First-principles data

1. monoclinic (P21/c) Hf0.5Zr0.5O2 with Er on 6.25% of the cation sites and compensating vacancies on 1.56% of the O sites, stress-free, one quasi-random Hf15Zr15Er2O63 cell: r2SCAN+rVV10 CN_eff(O) 3.4, average bond length of O 2.137 Å